First-principles data

| compound | symmetry | theory | result |
|---|---|---|---|
| VAl14 | P42/mnm, no. 136 | r²SCAN | bare conduction-electron plasma energy E_p 4.46 eV; lowest principal unscreened plasma frequency 3.98 eV; position of the lowest plasmon resonance 16.33 eV; localized surface plasmon resonance quality factor −ε_1/ε_2 at 633 nm 0.60; fraction of incident sunlight absorbed by an opaque specimen 21 %; T_lum (film thickness 10 nm) 6 % |
| Mg5Ag2In | I4/mcm, no. 140 | r²SCAN | bare conduction-electron plasma energy E_p 5.08 eV; position of the lowest plasmon resonance 10.04 eV; localized surface plasmon resonance quality factor −ε_1/ε_2 at 633 nm 1.8; fraction of incident sunlight absorbed by an opaque specimen 15 %; T_lum (film thickness 10 nm) 20 %; energy width ΔE of the hyperbolic window 0.00 eV |
| Ti2NbSnN | Cmcm | r²SCAN | bare conduction-electron plasma energy E_p 3.43 eV; lowest principal unscreened plasma frequency 3.03 eV; position of the lowest plasmon resonance 16.36 eV; localized surface plasmon resonance quality factor −ε_1/ε_2 at 633 nm 0.01; fraction of incident sunlight absorbed by an opaque specimen 45 %; T_lum (film thickness 10 nm) 29 % |
| Sc3Pt2Au3 | P-62m, no. 189 | r²SCAN | bare conduction-electron plasma energy E_p 3.87 eV; lowest principal unscreened plasma frequency 3.41 eV; position of the lowest plasmon resonance 11.16 eV; localized surface plasmon resonance quality factor −ε_1/ε_2 at 633 nm 0.12; fraction of incident sunlight absorbed by an opaque specimen 41 %; T_lum (film thickness 10 nm) 28 % |
| LaAg5Al7 | Imm2, no. 44 | r²SCAN | bare conduction-electron plasma energy E_p 4.66 eV; lowest principal unscreened plasma frequency 4.23 eV; position of the lowest plasmon resonance 12.78 eV; localized surface plasmon resonance quality factor −ε_1/ε_2 at 633 nm 0.16; fraction of incident sunlight absorbed by an opaque specimen 35 %; T_lum (film thickness 10 nm) 15 % |
| ordered Sc3GeTe1.5S0.5 | C2/m, no. 12 | r²SCAN | bare conduction-electron plasma energy E_p 3.23 eV; lowest principal unscreened plasma frequency 2.29 eV; position of the lowest plasmon resonance 16.87 eV; fraction of incident sunlight absorbed by an opaque specimen 59 %; T_lum (film thickness 10 nm) 39 %; energy width ΔE of the hyperbolic window 0.10 eV |
| Nb2CuAs | P21/m | r²SCAN | bare conduction-electron plasma energy E_p 2.35 eV; lowest principal unscreened plasma frequency 2.07 eV; position of the lowest plasmon resonance 19.59 eV; fraction of incident sunlight absorbed by an opaque specimen 44 %; T_lum (film thickness 10 nm) 21 %; energy width ΔE of the hyperbolic window 0.00 eV |
| Mg3Ag2Ga2 | Immm | r²SCAN | bare conduction-electron plasma energy E_p 6.41 eV; lowest principal unscreened plasma frequency 5.39 eV; position of the lowest plasmon resonance 10.99 eV; localized surface plasmon resonance quality factor −ε_1/ε_2 at 633 nm 0.60; fraction of incident sunlight absorbed by an opaque specimen 24 %; T_lum (film thickness 10 nm) 15 % |
| PdTi4S8 | R-3m, no. 166 | r²SCAN | bare conduction-electron plasma energy E_p 1.78 eV; lowest principal unscreened plasma frequency 1.42 eV; position of the lowest plasmon resonance 7.45 eV; fraction of incident sunlight absorbed by an opaque specimen 61 %; T_lum (film thickness 10 nm) 36 %; energy width ΔE of the hyperbolic window 0.00 eV |
| CeScSb | I4/mmm, no. 139 | r2SCAN+rVV10 | bare conduction-electron plasma energy E_p 2.18 eV; lowest principal unscreened plasma frequency 1.50 eV; position of the lowest plasmon resonance 14.09 eV; fraction of incident sunlight absorbed by an opaque specimen 59 %; T_lum (film thickness 10 nm) 45 %; energy width ΔE of the hyperbolic window 0.00 eV |
| ordered Hf0.5Zr0.5Zn | P4/mmm, no. 123 | r²SCAN | bare conduction-electron plasma energy E_p 2.30 eV; position of the lowest plasmon resonance 15.67 eV; fraction of incident sunlight absorbed by an opaque specimen 45 %; T_lum (film thickness 10 nm) 17 %; energy width ΔE of the hyperbolic window 0.00 eV; absorptive part ε_2 of the interband dielectric function averaged from 800 to 2500 nm 32 |
| NbPt2Zn | P4/mmm, no. 123 | r²SCAN | bare conduction-electron plasma energy E_p 5.70 eV; position of the lowest plasmon resonance 12.53 eV; localized surface plasmon resonance quality factor −ε_1/ε_2 at 633 nm 0.04; fraction of incident sunlight absorbed by an opaque specimen 39 %; T_lum (film thickness 10 nm) 19 %; energy width ΔE of the hyperbolic window 0.00 eV |